Simulation summary

methylated a-SiO2 (SiOCH model) with 2.8 Si-CH3 and 1.4 OH per nm², reaction [C4H12NSi]* + CoCp(CO)2 → [C4H12NSi]Co(C5H5)(CO)* + CO (CoCp(CO)2 = dicarbonyl(cyclopentadienyl)cobalt) at a full inhibitor layer of bis(dimethylamino)dimethylsilane (bound by SiMe2(NMe2)2 + H* → SiC4H12N* + C2H7N; 0.7 per nm²), 1.45 nm² supercell, gas pressure 10 Pa; transition-state theory on HSE06-D3(BJ)//r2SCAN+rVV10 (remark: not checked against measurements; its electronic state is in doubt; one patch of a glass that a learned potential made; the slab may have a lower form; with estimated vibrations); E_a(from adsorbed state, 250 °C) in the Arrhenius rate law 1.63 eV; base-10 logarithm of the unimolecular rate constant from the adsorbed state in s⁻¹ at 250 °C -3.4; base-10 logarithm of the reverse rate coefficient in s⁻¹ at 250 °C 11.6; log10 of the reactive sticking coefficient at 250 °C -15.8
amorphous Al2O3 with 7.2 OH per 100 Å² of surface, reaction OH* + ethanedithiol → C2H5S2* + H2O (ethanedithiol = 1,2-ethanedithiol), 1.11 nm² supercell, gas pressure 10 Pa; transition-state theory on rev-vdW-DF2//r2SCAN+rVV10 (remark: this method missed its lab check on sticking probabilities; one patch of a glass that a learned potential made; the slab has a lower form); E_a(from adsorbed state, 250 °C) in the Arrhenius rate law 0.54 eV; base-10 logarithm of the unimolecular rate constant from the adsorbed state in s⁻¹ at 250 °C 6.2; base-10 logarithm of the reverse rate coefficient in s⁻¹ at 250 °C 11.1; log10 of the reactive sticking coefficient at 250 °C -3.3
clean Ru(0001), reaction Ru(EtCp)2 → C14H17Ru* + H* (by C-H scission; Ru(EtCp)2 = bis(ethylcyclopentadienyl)ruthenium) at a full inhibitor layer of 1,2,4-triazole (bound by triazole → C2H3N3*; 3.8 per nm²), 1.57 nm² supercell, gas pressure 10 Pa; transition-state theory on optB88-vdW//r2SCAN+rVV10 (remark: not checked against measurements; an unconfirmed saddle; the inhibitors move aside, over an unknown barrier; with estimated vibrations); E_a(from adsorbed state, 250 °C) in the Arrhenius rate law 0.84 eV; base-10 logarithm of the unimolecular rate constant from the adsorbed state in s⁻¹ at 250 °C 4.7; base-10 logarithm of the reverse rate coefficient in s⁻¹ at 250 °C 9.9; log10 of the reactive sticking coefficient at 250 °C -5.4
clean W(110), reaction HfCp(NMe2)3 → C11H22HfN3* + H* (by C-H scission; HfCp(NMe2)3 = (cyclopentadienyl)tris(dimethylamido)hafnium) at a full inhibitor layer of butanal (bound by butanal → C4H7O* + ½ H2; 4.0 per nm²), less one molecule per cell,, 1.48 nm² supercell, gas pressure 10 Pa; transition-state theory on rev-vdW-DF2//r2SCAN+rVV10 (remark: not checked against measurements; with estimated vibrations); E_a(from adsorbed state, 250 °C) in the Arrhenius rate law 0.37 eV; base-10 logarithm of the unimolecular rate constant from the adsorbed state in s⁻¹ at 250 °C 4.6; log10 of the reactive sticking coefficient at 250 °C -7.7
amorphous Si3N4 with 4.3×10¹⁴ cm⁻² NH2 and 4.3×10¹⁴ cm⁻² NH, reaction NH2* + OctPO3H2 → C8H18O3P* + NH3 (OctPO3H2 = octylphosphonic acid), 2.33 nm² supercell, gas pressure 10 Pa; transition-state theory on ωB97M-V//r2SCAN+rVV10 (remark: r2SCAN+rVV10 missed its lab check on sticking probabilities; its edge-sharing tetrahedra may be unusually reactive; one patch of a glass that a learned potential made; the slab has a lower form; with estimated vibrations); E_a(from adsorbed state, 250 °C) in the Arrhenius rate law 0.62 eV; base-10 logarithm of the unimolecular rate constant from the adsorbed state in s⁻¹ at 250 °C 7.9; log10 of the reactive sticking coefficient at 250 °C 0.0
amorphous HfO2 with 6.7 OH per 100 Å² of surface, reaction O-H* + Hf(OtBu)4 → O-Hf(OtBu)3* + tBuOH (Hf(OtBu)4 = tetrakis(tert-butoxo)hafnium) at a full inhibitor layer of acetic acid (bound by AcOH + OH* → C2H3O2* + H2O; 6.7 per nm²), less one molecule per cell,, 1.19 nm² supercell, gas pressure 10 Pa; transition-state theory on ωB97M-V//r2SCAN+rVV10 (remark: not checked against measurements; a higher saddle may lie on the way; a surface atom is drawn up, over an unknown barrier; an unconfirmed saddle; crowded by its periodic images; one patch of a glass that a learned potential made; with estimated vibrations); E_a(from adsorbed state, 250 °C) in the Arrhenius rate law 1.18 eV; base-10 logarithm of the unimolecular rate constant from the adsorbed state in s⁻¹ at 250 °C 1.7
clean Cu(111), reaction Ru(EtCp)2 → C14H17Ru* + H* (by C-H scission; Ru(EtCp)2 = bis(ethylcyclopentadienyl)ruthenium) at a full inhibitor layer of 1-hexyne (bound by BuCCH → C6H9* + ½ H2; 6.1 per nm²), 1.48 nm² supercell, gas pressure 10 Pa; transition-state theory on r2SCAN+rVV10 (remark: not checked against measurements; a surface atom is drawn up, over an unknown barrier; from a constrained structure, not a true saddle; with estimated vibrations); E_a(from adsorbed state, 250 °C) in the Arrhenius rate law 4.13 eV; log10 of the prefactor of the reaction from the adsorbed state in s⁻¹ at 250 °C 13.9; base-10 logarithm of the unimolecular rate constant from the adsorbed state in s⁻¹ at 250 °C -25.9; log10 of the reactive sticking coefficient at 250 °C -41.3
clean TiN (100) facet, reaction Mo(NtBu)2(NMe2)2 → Mo(NtBu)2(NMe2)* + NMe2* (Mo(NtBu)2(NMe2)2 = bis(tert-butylimido)bis(dimethylamido)molybdenum) at a full inhibitor layer of ethanol (bound by EtOH → C2H5O* + ½ H2; 6.7 per nm²), less one molecule per cell,, 1.78 nm² supercell, gas pressure 10 Pa; transition-state theory on rev-vdW-DF2//r2SCAN+rVV10 (remark: not checked against measurements; with estimated vibrations); E_a(from adsorbed state, 250 °C) in the Arrhenius rate law 2.06 eV; base-10 logarithm of the unimolecular rate constant from the adsorbed state in s⁻¹ at 250 °C -11.3; log10 of the forward turnover frequency in s⁻¹ at 250 °C, neglecting the reverse reaction -22.6
amorphous TiO2 with 4.1 OH per 100 Å² of surface, reaction O-H* + Ru(EtCp)(dmpd) → O-Ru(EtCp)* + Hdmpd (Ru(EtCp)(dmpd) = (2,4-dimethylpentadienyl)(ethylcyclopentadienyl)ruthenium), 1.46 nm² supercell, gas pressure 10 Pa; transition-state theory on optB88-vdW//r2SCAN+rVV10 (remark: r2SCAN+rVV10 missed its lab check on sticking probabilities; a lower path may exist; one patch of a glass that a learned potential made); E_a(from adsorbed state, 250 °C) in the Arrhenius rate law 0.75 eV; base-10 logarithm of the unimolecular rate constant from the adsorbed state in s⁻¹ at 250 °C 4.5; base-10 logarithm of the reverse rate coefficient in s⁻¹ at 250 °C 6.9; log10 of the forward turnover frequency in s⁻¹ at 250 °C, neglecting the reverse reaction 4.0
Cu2O(100) with 5.6×10¹⁴ cm⁻² bridging OH (copper native oxide model), reaction O-H* + Ru(tmm)(CO)3 → O-Ru(CO)3(tmm·H)* (Ru(tmm)(CO)3 = tricarbonyl(trimethylenemethane)ruthenium) at a full inhibitor layer of (dimethylamino)trimethylsilane (bound by SiMe3(NMe2) + H* → SiC3H9* + C2H7N; 2.8 per nm²), 1.43 nm² supercell, gas pressure 10 Pa; transition-state theory on HSE06-D3(BJ)//r2SCAN+rVV10 (remark: not checked against measurements; from a constrained structure, not a true saddle; with estimated vibrations); E_a(from adsorbed state, 250 °C) in the Arrhenius rate law 4.15 eV; base-10 logarithm of the unimolecular rate constant from the adsorbed state in s⁻¹ at 250 °C -27.1; log10 of the reactive sticking coefficient at 250 °C -42.1
clean Mo(110), reaction Hf(NMe2)4 → C8H23HfN4* + H* (by C-H scission; Hf(NMe2)4 = tetrakis(dimethylamido)hafnium) at a full inhibitor layer of 3-hexyne (bound by hexyne → C6H9* + ½ H2; 3.3 per nm²), 1.54 nm² supercell, gas pressure 10 Pa; transition-state theory on r2SCAN+rVV10 (remark: not checked against measurements; with estimated vibrations); E_a(from adsorbed state, 250 °C) in the Arrhenius rate law 2.06 eV; log10 of the prefactor of the reaction from the adsorbed state in s⁻¹ at 250 °C 9.1; base-10 logarithm of the unimolecular rate constant from the adsorbed state in s⁻¹ at 250 °C -10.7; log10 of the reactive sticking coefficient at 250 °C -23.5
bare NiAl(110), reaction Hf(NMe2)4 → C8H23HfN4* + H* (by C-H scission; Hf(NMe2)4 = tetrakis(dimethylamido)hafnium), 0.92 nm² cell, gas at 10 Pa; transition-state theory on rev-vdW-DF2//r2SCAN+rVV10 (remark: this method missed its lab check on sticking probabilities; crowded by its periodic images; with estimated vibrations); E_a(from adsorbed state, 250 °C) in the Arrhenius rate law 0.86 eV; base-10 logarithm of the unimolecular rate constant from the adsorbed state in s⁻¹ at 250 °C 4.8; base-10 logarithm of the reverse rate coefficient in s⁻¹ at 250 °C 7.7; log10 of the reactive sticking coefficient at 250 °C -0.1